DFT results

- ZrTeSe, freestanding sheet: LDA (remark: doubtful: it includes the strain energy of another functional's geometry) E$_{mix}$ (reference: ZrSe$_2$ and ZrTe$_2$ sheets of the same type) 3.802 meV/atom